When the band of the Hf-O stretch of OH bonded to Hf (mixed with the motion of the slab's own bonds; the highest in wavenumber of 3 such; one mode per cell) at the reacting site before the step Hf-O-H* + SiCl4 → Hf-O-SiCl3* + HCl (earlier: HfCl4 binds at O-H and loses Cl as HCl, then H2O replaces the grafted group's Cl with OH, releasing HCl (three times)) on Q³ α-cristobalite SiO2(101) surface (4.9 SiOH nm⁻²) (1.6 nm² cell) is calculated with r2SCAN+rVV10 (remark: not checked against measurements; less sure, as it couples to atoms that were held), the IR intensity per cell with the field normal to the surface is 98 km/mol. We ran rev-vdW-DF2 on the band of the Si-H stretch of SiH bonded to C and two Si (one mode per cell) at the reacting site after the step Si2H6(g) → Si2H5* + H* (at the two atoms of one dimer (bare Si and bare C)) on silicon (001) (clean, 2x1 reconstruction) (2.4 nm² cell) (remark: not checked against measurements; the product may have lower forms) and found that its IR intensity per cell with the field normal to the surface is 6.9 km/mol.